Computed values

When MnPd2 (space group Pnma) is calculated with r2SCAN, the average volume per atom is 14.9 A^3/atom.